Simulation summary

According to DFT-LDA, MgZn4Te5 (I-4m2) has a volume per atom of 28.1 Å³ per atom.

At the HSE level, ZnCdAl4O8 (C2/m) shows a volume per atom of 10.0 Å³ per atom.

According to r²SCAN, K4SeSO6 (P3m1) has a volume per atom of 18.4 Å³ per atom.

At the BEEF-vdW level, ZrMoAl6 (P4/mmm) shows a volume per atom of 16.3 Å³ per atom.